Simulation summary

When the reaction Ru(EtCp)(dmpd) → Ru(EtCp)* + dmpd* (Ru(EtCp)(dmpd) = (2,4-dimethylpentadienyl)(ethylcyclopentadienyl)ruthenium) at a full inhibitor layer of trimethoxy(propyl)silane (bound by Si(nPr)(OMe)3 → SiC5H13O2* + CH3O*; 1.7 per nm²) on TiN(100) (clean surface) (1.78 nm² surface unit cell, gas-phase pressure of 10 Pa) is calculated with transition-state theory on r2SCAN+rVV10 (remark: not checked against measurements; a structure isn't fully relaxed; from a constrained structure, not a true saddle; its electronic state is in doubt; with estimated vibrations), the log10(ν / s⁻¹) of the reaction out of the adsorbed state at 250 °C is 13.6 and the log10[k(250 °C)/s⁻¹] for the adsorbed precursor state reacting is -35.8.
When the reaction [C2H3O2]* + Ru(EtCp)(NC4H4) → EtCp* + [C2H3O2]Ru(NC4H4)* (Ru(EtCp)(NC4H4) = (ethylcyclopentadienyl)(pyrrolyl)ruthenium) at a full inhibitor layer of acetic acid (bound by AcOH → C2H3O2* + ½ H2; 7.6 per nm²) on clean (0001) surface of ruthenium (1.57 nm² surface unit cell, gas-phase pressure of 10 Pa) is calculated with transition-state theory on r2SCAN+rVV10 (remark: not checked against measurements; from a constrained structure, not a true saddle; with estimated vibrations), the log10(ν / s⁻¹) of the reaction out of the adsorbed state at 250 °C is 12.9 and the log10[k(250 °C)/s⁻¹] for the adsorbed precursor state reacting is -61.1.
When the reaction [C11H19O2]* + Hf(NMe2)4 → NMe2* + [C11H19O2]Hf(NMe2)3 (Hf(NMe2)4 = tetrakis(dimethylamido)hafnium) at a full inhibitor layer of 2,2,6,6-tetramethyl-3,5-heptanedione (enol) (bound by Hthd + NH2* → C11H19O2* + NH3; 1.7 per nm²) on amorphous Si3N4 with 4.3 NH2 and 4.3 NH per nm² (1.16 nm² cell, gas at 10 Pa) is calculated with transition-state theory on r2SCAN+rVV10 (remark: not checked against measurements; from a constrained structure, not a true saddle; its edge-sharing tetrahedra may be unusually reactive; one patch of a glass that a learned potential made; the slab has a lower form; with estimated vibrations), the log10(ν / s⁻¹) of the reaction out of the adsorbed state at 250 °C is 8.6 and the log10[k(250 °C)/s⁻¹] for the adsorbed precursor state reacting is -58.7.
When the reaction AlMe2(OiPr) → AlC4H10O* + CH3* (AlMe2(OiPr) = isopropoxodimethylaluminium) at a full inhibitor layer of acetic acid (bound by AcOH → C2H3O2* + ½ H2; 7.4 per nm²) on clean (110) surface of tungsten (1.48 nm² surface unit cell, gas-phase pressure of 10 Pa) is calculated with transition-state theory on r2SCAN+rVV10 (remark: not checked against measurements; from a constrained structure, not a true saddle; with estimated vibrations), the log10(ν / s⁻¹) of the reaction out of the adsorbed state at 250 °C is 13.1 and the log10[k(250 °C)/s⁻¹] for the adsorbed precursor state reacting is -58.6.
We ran transition-state theory on r2SCAN+rVV10 on the reaction Hf(NMe2)4 → HfC8H24N4(H)* (in which the surface's O-H bond parts, with what it took from the surface in brackets; Hf(NMe2)4 = tetrakis(dimethylamido)hafnium) at a full inhibitor layer of hexamethyldisilazane (bound by SiMe3(NHSiMe3) + H* → SiC3H9* + SiC3H11N; 2.5 per nm²), less one molecule per cell, on amorphous HfO2 with 6.7 OH per nm² (1.19 nm² cell, gas at 10 Pa) (remark: not checked against measurements; one patch of a glass that a learned potential made; with estimated vibrations) and found that its log10(ν / s⁻¹) of the reaction out of the adsorbed state at 250 °C is 9.9 and its log10[k(250 °C)/s⁻¹] for the adsorbed precursor state reacting is 8.5.
When the reaction O-[C4H12NSi]* + Ru(EtCp)(dmpd) → O-Ru(EtCp)* + [C4H12NSi]dmpd (Ru(EtCp)(dmpd) = (2,4-dimethylpentadienyl)(ethylcyclopentadienyl)ruthenium) at a full inhibitor layer of bis(dimethylamino)dimethylsilane (bound by SiMe2(NMe2)2 + H* → SiC4H12N* + C2H7N; 2.1 per nm²) on amorphous SiO2 with 4.1 OH per nm² (1.45 nm² cell, gas at 10 Pa) is calculated with transition-state theory on r2SCAN+rVV10 (remark: not checked against measurements; from a constrained structure, not a true saddle; one patch of a glass that a learned potential made; the slab has a lower form; with estimated vibrations), the log10(ν / s⁻¹) of the reaction out of the adsorbed state at 250 °C is 13.5 and the log10[k(250 °C)/s⁻¹] for the adsorbed precursor state reacting is -24.8.
We ran transition-state theory on r2SCAN+rVV10 on the reaction O-H* + Mo(MeCp)(CO)2(NO) → O-Mo(CO)2(NO)* + MeCpH (Mo(MeCp)(CO)2(NO) = dicarbonyl(methylcyclopentadienyl)(nitrosyl)molybdenum) at a full inhibitor layer of (dimethylamino)trimethylsilane (bound by SiMe3(NMe2) + H* → SiC3H9* + C2H7N; 2.7 per nm²), less one molecule per cell, on amorphous Al2O3 with 7.2 OH/nm² (1.11 nm² surface unit cell, gas-phase pressure of 10 Pa) (remark: not checked against measurements; an unconfirmed saddle; one patch of a glass that a learned potential made; the slab has a lower form; with estimated vibrations) and found that its log10(ν / s⁻¹) of the reaction out of the adsorbed state at 250 °C is 13.5 and its log10[k(250 °C)/s⁻¹] for the adsorbed precursor state reacting is -1.5.
We ran transition-state theory on r2SCAN+rVV10 on the reaction Mo(PhEt)2 → Mo(PhEt)* + PhEt* (Mo(PhEt)2 = bis(ethylbenzene)molybdenum) at a full inhibitor layer of butylphosphonic acid (bound by BuPO3H2 → PC4H10O3* + ½ H2; 5.9 per nm²) on clean (110) surface of molybdenum (1.54 nm² surface unit cell, gas-phase pressure of 10 Pa) (remark: not checked against measurements; a structure isn't fully relaxed; a surface atom is drawn up, over an unknown barrier; from a constrained structure, not a true saddle; its electronic state is in doubt; with estimated vibrations) and found that its log10(ν / s⁻¹) of the reaction out of the adsorbed state at 250 °C is 13.7 and its log10[k(250 °C)/s⁻¹] for the adsorbed precursor state reacting is -71.3.